Computed values

## Pt₃Co₂Fe [C2/m, #12]
PET-OMat-S (machine-learned potential) results
Hill-averaged shear modulus G_H: 95.01 GPa
E_Hill: 233.5 GPa
ν (Hill average): 0.229
longitudinal sound velocity v_l (polycrystalline): 4.191 km/s
isotropic aggregate V_S: 2.486 km/s
Debye temperature from elastic wave velocities: 342.9 K